- cubic InP in F4̄3m, cubic, substitutional magnesium impurity at the indium site adjacent to a phosphorus-on-indium antisite, charge +1, Cs symmetry, local vibrational mode: the 4th highest of 12 found about its light atoms: DFT (r2SCAN) (remark: further local modes may be missing) fraction of the mode's kinetic energy localized on the defect's P atom 0.48, fraction of the mode's kinetic energy on one P atom 2.27 Å from the defect P (largest among 3 such atoms) 0.10, proportion of the mode's vibrational kinetic energy localised on one P neighbour 2.27 Å from the P of the defect (2nd highest of 3 such neighbours) 0.10, fraction of the mode's kinetic energy localized on the defect's Mg atom 0.08, fraction of the mode's kinetic energy on a P atom 2.50 Å from the defect's Mg atom (larger fraction of 2 such atoms) 0.04, fraction of the mode's kinetic energy on a P atom 2.50 Å from the defect's Mg atom (smaller fraction of 2 such atoms) 0.04
- α-GaN, substitutional phosphorus impurity at the nitrogen site adjacent to a nitrogen self-interstitial, charge -1, C1 symmetry, local vibrational mode: the 3rd highest of 3 found about its light atoms, shared by the defect's P and N, in a phonon gap: DFT (r2SCAN) fraction of the mode's kinetic energy localized on the defect's P atom 0.32, fraction of the mode's kinetic energy localized on the defect's N atom 0.21, mode KE fraction on one Ga (2.16 Å from defect P) 0.13, mode KE fraction on one Ga (2.15 Å from defect P) 0.08, mode KE fraction on one Ga (1.98 Å from defect N) 0.07, mode KE fraction on one Ga (1.82 Å from defect N) 0.06
- cubic Y2O3 in Ia-3, Al on Y's site, charge +2, C2 symmetry, local vibrational mode: the highest of 2, mainly a stretch of O-Al: DFT (r2SCAN) (remark: may lie within the host's longitudinal optical band) fractional contribution to the mode's kinetic energy from the larger contributor of 2 oxygen atoms 1.82 Å from the defect's aluminum 0.56, fraction of the mode's kinetic energy localized on the defect's Al atom 0.18, mode kinetic energy fraction on O at 1.82 Å from the defect Al atom (lower value of 2 such neighbors) 0.04
- α-Al₂O₃, substitutional carbon impurity at the aluminum site adjacent to a substitutional fluorine impurity at the oxygen site, charge +3, C1 symmetry, local vibrational mode: the 3rd highest of 3, mostly of atoms other than the defect's C and F: DFT (r2SCAN) highest single-atom kinetic energy fraction of the mode among 3 O neighbors at 1.30 Å from the defect C atom 0.34, fraction of the mode's kinetic energy on an O atom 1.30 Å from the defect's C (2nd largest fraction among 3 such atoms) 0.33, KE(O)/KE(mode) for O at 1.30 Å from defect C (3rd highest ratio of 3 such atoms) 0.33
- zinc-blende AlAs in F4̄3m, cubic, substitutional carbon impurity at the arsenic site adjacent to an arsenic monovacancy, charge 0, Cs symmetry, local vibrational mode: the 8th highest of 11 found about its light atoms, mostly of atoms other than the defect's C, in a phonon gap: DFT (r2SCAN) (remark: the defect has a further local mode, which wasn't calculated) highest single-atom kinetic energy fraction of the mode among 3 Al neighbors at 2.04 Å from the defect C atom 0.27, fraction of the mode's kinetic energy on an Al atom 2.04 Å from the defect's C (2nd largest fraction among 3 such atoms) 0.20, KE(Al)/KE(mode) for Al at 2.04 Å from defect C (3rd highest ratio of 3 such atoms) 0.19, modal KE fraction (Al neighbour, 1.96 Å from defect C) 0.03
- ZnTe in F-43m, Cl on Te's site next to P on Te's site, charge 0, Cs symmetry, local vibrational mode: the 3rd highest of 9, mainly a stretch of Zn-P: DFT (r2SCAN) fraction of the mode's kinetic energy localized on the defect's P atom 0.77, mode KE fraction on one Zn (2.34 Å from defect P) 0.16, mode KE fraction on one Zn (2.28 Å from defect P) 0.05, tilt of the defect P atom's oscillation direction away from ⟨111⟩ 12 °
- cubic BAs in F-43m, interstitial H, charge 0, C3v symmetry, local vibrational mode: the 4th highest of 4, a bend or wag of H across its bond to B, 2-fold degenerate, in a phonon gap: DFT (r2SCAN) fraction of the mode's kinetic energy localized on the defect's H atom 0.46, largest single-atom fractional contribution to the kinetic energy of the mode among 3 nearby boron atoms 0.08, mode kinetic energy fraction on the 2nd-largest contributor of 3 nearby B atoms 0.07, fractional contribution of a nearby boron atom to the kinetic energy of the mode (3rd highest of 3 such contributions) 0.07, mode KE fraction on one B (1.21 Å from defect H) 0.05
- alpha-quartz GeO2 in P3121, Si on Ge's site next to Si on Ge's site, charge 0, C1 symmetry, local vibrational mode: the 5th highest of 16: DFT (r2SCAN) (remark: may lie within the host's longitudinal optical band) highest single-atom kinetic energy fraction of the mode among 3 O neighbors at 1.63 Å from the defect Si atom 0.23, modal KE fraction (O neighbour, 1.62 Å from defect Si) 0.17, fractional contribution of one of the defect's two silicon atoms to the kinetic energy of the mode 0.14, fraction of the mode's kinetic energy on an O atom 1.63 Å from the defect's Si (2nd largest fraction among 3 such atoms) 0.13, modal KE fraction on the other defect Si 0.06, KE(O)/KE(mode) for O at 1.63 Å from defect Si (3rd highest ratio of 3 such atoms) 0.05
- wurtzite ZnO in P6₃mc, hexagonal, substitutional lithium impurity at the zinc site adjacent to lithium at an interstitial site, charge 0, Cs symmetry, local vibrational mode: the 6th highest of 8, in a phonon gap: DFT (r2SCAN) (remark: the structure may be metastable in r2SCAN) modal KE fraction (O neighbour, 1.82 Å from defect Li) 0.30, mode KE fraction on one Zn (2.48 Å from defect Li) 0.09, fractional contribution to the mode's kinetic energy from the defect lithium atom whose nearest oxygen neighbour is further away 0.08, fractional contribution to the mode's kinetic energy from the larger contributor of 2 oxygen atoms 1.95 Å from the defect's lithium 0.08, mode kinetic energy fraction on the defect Li with the shorter nearest-neighbor Li–O distance 0.06, modal KE fraction (O neighbour, 1.81 Å from defect Li) 0.06
- 4H-SiC in P63mc, Mg on Si's site next to P on C's site, 4H polytype, charge -1, C3v symmetry, local vibrational mode: the 3rd highest of 5, mostly of atoms other than the defect's Mg, 2-fold degenerate, in a phonon gap: DFT (r2SCAN) mode KE fraction on one C (2.57 Å from defect Mg) 0.20, fraction of the mode's kinetic energy on a C atom 2.04 Å from the defect's Mg atom (largest fraction among 3 such atoms) 0.16, 2nd largest fractional contribution to the mode kinetic energy among the 3 C neighbours 2.04 Å away from the Mg of the defect 0.14, kinetic energy fraction of the mode localised on the 3rd largest contributor of the 3 C neighbours at 2.04 Å from the defect Mg 0.13, fraction of the mode's kinetic energy localized on the defect's Mg atom 0.09, normalised kinetic energy distribution (KED) weight of the Si atom contributing more to the mode out of 2 nearby 0.03
- beta-Si3N4 in P63/m, Ge on Si's site next to Si on N's site, charge +2, Cs symmetry, local vibrational mode: the 3rd highest of 3, mostly of atoms other than the defect's Si, in a phonon gap: DFT (r2SCAN) (remark: may lie within the host's longitudinal optical band) modal KE fraction (N neighbour, 1.86 Å from defect Si) 0.59, fractional contribution to the mode kinetic energy from one Si neighbor 2.46 Å from the defect's Si 0.04, modal KE fraction (N neighbour, 1.67 Å from defect Si) 0.04, fractional contribution to the mode's kinetic energy from the larger contributor of 2 nitrogen atoms 1.72 Å from the defect's silicon 0.03, mode kinetic energy fraction on N at 1.72 Å from the defect Si atom (lower value of 2 such neighbors) 0.02, fraction of the mode's kinetic energy localized on the defect's Si atom 0.02
- wurtzite BeO in P6₃mc, hexagonal, hydrogen at an interstitial site adjacent to hydrogen at an interstitial site, charge 0, C3v symmetry, local vibrational mode: the 3rd highest of 3, mainly a rattling of the whole H2 molecule: DFT (r2SCAN) fractional contribution of one of the defect's two hydrogen atoms to the kinetic energy of the mode 0.43, modal KE fraction on the other defect H 0.41, angle between the c axis and the displacement of one of the two H atoms in the defect 0 °
- HfZrO4 in Pc, Mg on Hf's site next to Si on Hf's site, polar orthorhombic phase, Hf and Zr in alternate (001) planes, charge -2, C1 symmetry, local vibrational mode: the 3rd highest of 3, mostly of atoms other than the defect's Si: DFT (r2SCAN) modal KE fraction (O neighbour, 1.65 Å from defect Si) 0.45, modal KE fraction (O neighbour, 1.64 Å from defect Si) 0.20, modal KE fraction (O neighbour, 1.60 Å from defect Si) 0.17, modal KE fraction (O neighbour, 1.69 Å from defect Si) 0.08, fraction of the mode's kinetic energy localized on the defect's Si atom 0.04
- 2H-AlN, substitutional boron impurity at the aluminum site adjacent to a substitutional calcium impurity at the aluminum site, charge +1, C1 symmetry, local vibrational mode: the highest of 2, mainly a stretch of N-B: DFT (r2SCAN) fraction of the mode's kinetic energy localized on the defect's B atom 0.60, modal KE fraction (N neighbour, 1.45 Å from defect B) 0.35, angle between the c axis and the displacement of the defect B atom 10 °